First-principles data

V₅Li₄O₁₀ (space group P1) by r2SCAN+U -> heat of formation -2.46 eV atom⁻¹
ε-Bi₂O₃ (space group Pccn) by r2SCANh -> heat of formation -1.24 eV atom⁻¹; vs measured: Bi2O3 (P21/c): formation enthalpy = -577 kJ/mol (298 K)
Ti2NbCo3 (space group Imma) by DFT (r2SCAN) -> heat of formation -0.30 eV atom⁻¹
cubic perovskite NbBaO₃ by r2SCAN+rVV10 -> heat of formation -3.19 eV atom⁻¹
WC-type VN by DFT (r2SCAN) -> heat of formation -1.35 eV atom⁻¹; vs measured: VN (Fm-3m): formation enthalpy = -217.2 kJ/mol (298 K)
Pb4GeTe5 (space group R-3m) by r2SCAN+rVV10 -> heat of formation -0.38 eV atom⁻¹
Al₅Co₂Ta (space group I4/mmm) by DFT (r2SCAN) -> heat of formation -0.43 eV atom⁻¹
Cd₇CaO₈ (space group P6̄m2) by DFT (r2SCAN) -> heat of formation -1.45 eV atom⁻¹
In₄Au₂La (space group Pnma) by DFT (r2SCAN) -> heat of formation -0.56 eV atom⁻¹
ordered Ba₀.₂₅Sr₀.₇₅TiO₃ (space group I4mm) by hybrid DFT (HSE06) -> heat of formation -3.26 eV atom⁻¹
Sb₂O₅ (space group C2/c), nonmagnetic calculation by DFT (r2SCAN) -> heat of formation -1.42 eV atom⁻¹; vs measured: Sb2O5 (C2/c): formation enthalpy = -232 kcal/mol, or -1.44 eV/atom (298 K)
ZrMnO₃ (space group R3c) by r2SCAN+U -> heat of formation -3.06 eV atom⁻¹
Fe₄Hf₄Ge₇ (space group I4/mmm) by DFT (r2SCAN) -> heat of formation -0.43 eV atom⁻¹
ZrLaSbO₆ (space group P312) by hybrid DFT (HSE06) -> heat of formation -2.78 eV atom⁻¹
MgRuSn2 (space group Cmcm) by DFT (r2SCAN) -> heat of formation -0.18 eV atom⁻¹
Lu₂GeO₅ (space group C2/c) by r2SCAN+rVV10 -> heat of formation -3.19 eV atom⁻¹